{"formula": "intermetallic Sc₄RuIr₃", "sg": "I4/mmm, No. 139", "xc": "DFT (r2SCAN)", "E_f [eV per atom]": -1.04}
{"formula": "silver indium iodide (Ag₃In₂I₅)", "sg": "C2/m, No. 12", "xc": "PET-MAD-S 1.6 (machine-learned potential)", "E_f [eV per atom]": -0.47}
{"formula": "ordered SnSi₀.₇₅Ge₀.₂₅Se₃", "sg": "P1, No. 1", "xc": "rVV10", "E_f [eV per atom]": -0.38}
{"formula": "ordered AlP₀.₂As₀.₈", "sg": "Imm2, No. 44", "xc": "DFT (LDA)", "remark": "doubtful: it includes the strain energy of another functional's geometry", "E_f [eV per atom]": -0.49}
{"formula": "TiNbCAs", "sg": "P6̄m2, No. 187", "xc": "PET-OMat-S (machine-learned potential)", "E_f [eV per atom]": -0.80}
{"formula": "zirconium molybdenum silicide (Zr₅MoSi₄)", "sg": "P4/m, No. 83", "xc": "vdW-DF3-opt1", "E_f [eV per atom]": -0.85}
{"formula": "ordered Hf₀.₇₅Ti₀.₂₅Sn₂", "sg": "P422, No. 89", "xc": "optPBE-vdW", "E_f [eV per atom]": -0.14}
{"formula": "intermetallic Ti₃Al₅", "sg": "P4/mmm, No. 123", "xc": "SevenNet-l3i5 (machine-learned potential)", "E_f [eV per atom]": -0.42}
{"formula": "intermetallic Nb₂CrZn", "sg": "P4/mmm, No. 123", "xc": "PET-OMat-S (machine-learned potential)", "E_f [eV per atom]": 0.04}
{"formula": "orthorhombic lanthanum tantalate", "xc": "hybrid DFT (HSE06)", "E_f [eV per atom]": -3.36}
{"formula": "Sc2Au2CuAg", "sg": "I4/mmm", "xc": "r²SCAN+SOC", "E_f [eV per atom]": -0.61}
{"formula": "scandium zirconium tin nitride (ScZrSnN)", "sg": "P3̄m1, No. 164", "xc": "DFT (r2SCAN)", "E_f [eV per atom]": -1.33}
{"formula": "molybdenum nitride (Mo₄N₃)", "sg": "R3̄m, No. 166", "xc": "DFT (r2SCAN)", "E_f [eV per atom]": -0.17}
{"formula": "PbCd2Se3", "sg": "Imm2", "xc": "TPSS", "remark": "doubtful: it includes the strain energy of another functional's geometry", "E_f [eV per atom]": -0.50}
{"formula": "intermetallic IrCo₃Al₄", "sg": "P4/mmm, No. 123", "xc": "DFT (LDA)", "E_f [eV per atom]": -0.73}
{"formula": "zirconium niobium molybdenum nitride (Zr₃Nb₂MoN₆)", "sg": "P3m1, No. 156", "xc": "hybrid DFT (HSE06)", "E_f [eV per atom]": -1.27}
{"formula": "intermetallic HfTaCu", "sg": "P4/nmm, No. 129", "xc": "DFT (r2SCAN)", "E_f [eV per atom]": 0.07}
{"formula": "Be₂CdSe₂Te", "sg": "Cmc2₁, No. 36", "xc": "PET-MAD-S 1.6 (machine-learned potential)", "E_f [eV per atom]": -0.73}
{"formula": "intermetallic V₄MnOs₅", "sg": "Amm2, No. 38", "xc": "PET-OMat-S (machine-learned potential)", "E_f [eV per atom]": -0.15}
{"formula": "hafnium tungsten nitride (Hf₂W₂N₃)", "sg": "Imm2, No. 44", "xc": "DFT (r2SCAN)", "E_f [eV per atom]": -0.88}
{"formula": "Ti2CN", "sg": "P3m1", "xc": "DFT (r2SCAN)", "E_f [eV per atom]": -1.53}
{"formula": "NaCaSeCl", "sg": "R3m", "xc": "DFT (r2SCAN)", "E_f [eV per atom]": -2.10}
{"formula": "ordered K₀.₅Li₀.₅TaO₃", "sg": "Fm3̄m, No. 225", "xc": "optPBE-vdW", "E_f [eV per atom]": -2.84}
{"formula": "ScInN2", "sg": "Pmma", "xc": "DFT (LDA)", "E_f [eV per atom]": -1.28}
{"formula": "potassium thallium iodide (KTlI₂)", "sg": "R3m, No. 160", "xc": "hybrid DFT (HSE06)", "E_f [eV per atom]": -1.23}
{"formula": "intermetallic CaTi₂Ir₂", "sg": "I4/mmm, No. 139", "xc": "optB88-vdW", "remark": "doubtful: it includes the strain energy of another functional's geometry", "E_f [eV per atom]": -0.81}
{"formula": "Mg2PtZn", "sg": "P63/mmc", "xc": "DFT (r2SCAN)", "E_f [eV per atom]": -0.58}
{"formula": "intermetallic SrCaSn", "sg": "F4̄3m, No. 216", "xc": "PET-OMat-S (machine-learned potential)", "E_f [eV per atom]": -0.60}
{"formula": "yttrium zinc gallium germanide (Y₃ZnGa₃Ge₂)", "sg": "P6̄2m, No. 189", "xc": "DFT (r2SCAN)", "E_f [eV per atom]": -0.69}
{"formula": "strontium selenide (SrSe₃)", "sg": "P4̄2₁m, No. 113", "xc": "WC", "E_f [eV per atom]": -1.01}
{"formula": "LiBeP", "sg": "R-3m", "xc": "PBEsol+D3(BJ)", "E_f [eV per atom]": -0.54}
{"formula": "HfTa3Nb2C3", "sg": "P3m1", "xc": "hybrid DFT (HSE06)", "remark": "doubtful: it includes the strain energy of another functional's geometry", "E_f [eV per atom]": -0.72}